Calculated properties

crystal & system & theory & remark & result \\
\hline
β-Si3N4(0001) with 6.0 NH2 and 6.0 NH per nm² & reaction N-AlEt2* + NH3 + NH3 → N-AlEt(NH2)* + C2H6 + NH3 (co-reactant's ligand exchange; following N-H* + AlEt3 → N-AlEt2* + C2H6; the grafted Al is bonded to one N and two NH2 of the surface), 1.50 nm² cell & HSE06-D3(BJ)//r²SCAN+rVV10 with a ωB97M-V cluster correction & r2SCAN+rVV10 missed its lab check on barriers; other bonds change too & ΔE‡ relative to the adsorbed reactants 1.50 eV \\
hydroxylated α-cristobalite SiO₂(101) (single silanols, 4.9 OH/nm²) & reaction O-AlCl2* + N2H4 → O-AlCl(NHNH2)* + HCl (co-reactant's ligand exchange; following O-H* + AlCl3 → O-AlCl2* + HCl; the grafted Al is bonded to one O and one OH of the surface), 1.63 nm² cell & RPBE//r²SCAN+rVV10 & r2SCAN+rVV10 missed its lab check on barriers; the products lie above the transition state; the saddle covers only part of the step & ΔE‡ relative to the adsorbed reactants 1.52 eV; ΔE‡ relative to separated reactants 0.64 eV; effective activation barrier E_eff (maximum height of any state above any preceding state, desorption included) 1.68 eV \\
otherwise H-covered Ge(001)-2×1 & reaction Ga(C2H5)2* → GaH(C2H5)* + C2H4(g) (β-hydride elimination; the group's β H atom goes to the Ga atom that bore the alkyl) at the two atoms of one dimer (Ge-Ga(C2H5)2 and Ge-H), 2.56 nm² cell & r²SCAN+rVV10 & not checked against measurements & ΔE‡ 1.35 eV; E_b,rev referenced to the adsorbed products 0.46 eV; ΔE‡_overall, largest rise from any state to a subsequent one, desorption step included 1.52 eV \\
Si₀.₅Ge₀.₅(100) surface with OH on the Si atom and H on the Ge atom of every dimer, on alternating sides of the dimer row & etch step (*Ge)2(*GeH)Si(OH) + HF(g) + HF(g) → (*Ge)2(*GeH)SiF + HF(g) + H2O(g) (HF replacing OH, with a second HF as the proton's relay), at the Si that starts bonded to O at 1.66, Ge at 2.39, Ge at 2.39 and Ge at 2.46 Å, whose 1.66 Å bond breaks, 1.22 nm² cell & RPBE//r²SCAN+rVV10 & r2SCAN+rVV10 missed its lab check on barriers; one random arrangement of the alloy & reaction barrier measured from the adsorbed initial state 0.96 eV; ΔE_overall (maximum of later-state minus earlier-state energy, incl. desorption) 0.96 eV \\
H-terminated Si(111) (one H per surface Si atom) & etch step (*Si)SiI3 + HF(g) → *SiH + SiI3F(g) (HF breaking the last Si-Si back bond), 1.15 nm² cell & rev-vdW-DF2//r²SCAN+rVV10 & r2SCAN+rVV10 missed its lab check on barriers; a lower path may exist & reaction barrier measured from the adsorbed initial state 1.88 eV; E(TS) − E(separated reactants) 1.66 eV; reverse activation barrier with respect to the adsorbed final state 2.68 eV \\